## bare Ta(110), surface Ta atom (bonded to 10 Ta, and to F and Cl of the adsorbate; level with the adsorbate-free surface's top heavy atom; one of 2 alike) beside reacted ClF3 (split into Cl (on Ta) and 3 × F (on Ta)), coverage 0.81 per nm²
r²SCAN ΔSCF on r²SCAN+rVV10 geometries results
remark: its lab check passed, but had no case like this; other products may be lower
Ta 4f7/2 binding energy (referenced to the Fermi level, calibrated to one measured line): 22.28 eV
Ta 4f7/2 chemical shift referenced to the substrate's own Ta 4f7/2 line: 0.71 eV
Ta 4f7/2 CLS in the initial-state approximation, relative to the substrate peak: 0.83 eV
final-state (screening) contribution to the Ta 4f7/2 binding energy shift from the substrate line: -0.12 eV